First-principles data

## RuNiAl6 (P-6m2), neutral Ni(Al) center (next to 7 Al, 1 Ni and 3 Ru), pure-element reservoirs, 32-atom supercell
SevenNet-l3i5 (machine-learned potential) results
energy of formation: -1.09 eV

## GeSi2C3 (Cm)
LDA results
density of states within about 0.4 eV of the Fermi energy: 0.201 states/eV per atom

## Ge7Si5 (R3), Al substituting for Si (site 1 of 5), 1 in 10
revTPSS results
remark: doubtful: it includes the strain energy of another functional's geometry
substitution energy: 0.50 eV

## (010)-oriented MgCd3S4 surface (P2_1/m), slab thickness = 9.5 Å
PBEsol+D3 results
remark: doubtful: it includes the strain energy of another functional's geometry
surface formation energy: 1.16 J/m^2

## (001)-oriented Hf2TiC3 surface (Immm), slab thickness = 4.8 Å
PBE results
remark: doubtful: it includes the strain energy of another functional's geometry
surface formation energy: 3.71 J/m^2

## KLaC2O6 (Pmn2_1)
SevenNet-0 (machine-learned potential) results
lowest ω_opt(Γ) (< 0 if imaginary): 67.10 1/cm

## chromium antimonide (CrSb), (10-10) slab, about 10 Å thick, with arsenic in place of the outermost antimony
PBE results
mean distance to the closest neighbouring atom: 2.656 Å
thickness between the outermost atoms: 8.562 Å
nearest-neighbour separation between a substitutional atom and the host film: 2.572 Å

## (11-20)-oriented InGaSb2 surface (P3m1), slab thickness = 6.7 Å
LDA results
surface formation energy: 0.50 J/m^2

## Cd6SnSb (P4/mmm)
r²SCAN results
remark: doubtful
cell length a: 5.647 Å
lattice constant c: 6.120 Å

## (100)-oriented rutile vanadium dioxide surface (P4_2/mnm), slab thickness = 13.6 Å
LDA results
density of states within about 0.2 eV of the Fermi energy: 0.709 states/eV per atom

## (100)-oriented Li2PbGeS4 surface (I-42m), slab thickness = 13.0 Å
HSE06@PBE results
E_vac − E_CBM: 4.02 eV

## Hf3ZrS8 (P-3m1), neutral V(S) center (site 1 of 4), supercell size: 36 atoms
PBE+D3(BJ) results
mean radial displacement of the defect's first coordination shell (positive outward): 0.320 Å
maximum host-atom displacement Δr_max: 0.338 Å

## (100)-oriented WGeSi surface (I4mm), slab thickness = 6.6 Å
PBE results
density of states within about 0.2 eV of the Fermi energy: 0.765 states/eV per atom

## CsTiBr3 (P6_3/mmc)
SCAN results
remark: doubtful
density of states within about 0.4 eV of the Fermi energy: 0.507 states/eV per atom
spin polarisation near the Fermi level: 99.50 %

## (11-20)-oriented MgCuZnO3 surface (P3m1), slab thickness = 8.0 Å
PBEsol results
surface formation energy: 1.04 J/m^2

## LaFe2Ge2 (I4/mmm)
PBEsol results
atomic volume: 16.8 Å³ per atom

## Cr2AsPS8, isolated sheet
PBEsol results
highest spin moment of any atom: 2.731 μ_B
E_mix (reference: CrPS4 and CrAsS4 sheets of the same type): 3.750 meV per atom

## (010)-oriented Al2AsSb surface (Cm), slab thickness = 7.9 Å
PBEsol results
mean distance to the closest neighbouring atom: 2.592 Å
slab thickness between the outermost nuclei: 5.758 Å
closest atom–atom distance: 2.491 Å

## Ga2PN (P3m1)
HSE06 results
calculated band gap E_g: 0.00 eV

## magnesium orthostannate (Mg2SnO4) (Pbam), (010)-oriented surface, slab thickness = 9.8 Å
rigid-ion Morse (force field) results
surface formation energy: 1.22 J/m^2

## (11-20)-oriented ZrTiN2 surface (P-6m2), slab thickness = 6.1 Å
PBEsol results
surface formation energy: 2.72 J/m^2

## MgZn4O5 (Cm)
PBE+D3 results
remark: doubtful: it includes the strain energy of another functional's geometry
formation energy: -1.66 eV per atom

## (001)-oriented Ni2Cu3 surface (Immm), slab thickness = 6.3 Å
PET-OMat-S (machine-learned potential) results
surface formation energy: 2.42 J/m^2

## HfNbCN (R3m), Ti(Hf) center, sublattice concentration 1/7
LDA results
density of states within about 0.4 eV of the Fermi energy: 0.311 states/eV per atom

## (11-20)-oriented HgZnS2 surface (P3m1), slab thickness = 5.9 Å
PET-OMat-S (machine-learned potential) results
surface formation energy: 0.21 J/m^2

## (100)-oriented RhNiAs surface (P4/nmm), slab thickness = 5.3 Å
r²SCAN results
E_vac − E_F: 4.90 eV

## (101)-oriented Y2BiO2 surface (I4/mmm), slab thickness = 3.7 Å
PBEsol results
density of states within about 0.2 eV of the Fermi energy: 0.343 states/eV per atom

## NaCl-type cesium iodide
PBEsol results
formation energy: -1.72 eV per atom
lab value: CsI (Pm-3m): formation enthalpy = -337 kJ/mol (298 K)

## molybdenum mononitride (MoN) (P6_3/mmc), W(Mo) center (site 1 of 2), sublattice concentration 1/16
MACE-MPA-0 (machine-learned potential) results
substitution energy: 0.30 eV

## Ba2YCu3O8 (P4/mmm)
rev-vdW-DF2 results
density of states within about 0.4 eV of the Fermi energy: 0.478 states/eV per atom

## matlockite-type calcium hydride bromide, isolated sheet, 2-layer slab
HSE06@PBE results
E_vac − E_CBM: 2.00 eV

## (0001)-oriented corundum-type gallium oxide surface, slab thickness = 9.0 Å
RPBE+D3 results
VBM depth below vacuum: 6.91 eV